| Formula | Space group | Method | Result |
|---|---|---|---|
| Ge3 La2 Mg1 Ni4 | P-4m2, #115 | r²SCAN | mean Bader effective charge Q_B of La 1.49 e; mean Bader effective charge Q_B of Mg 1.48 e; mean Bader effective charge Q_B of Ni -0.66 e; mean Bader effective charge Q_B of Ge -0.60 e |
| Sr3Ag2Au4 | C2/m | r²SCAN | d_NN(Ag–Au) 2.74 angstrom; d_NN(Sr–Au) 3.23 angstrom |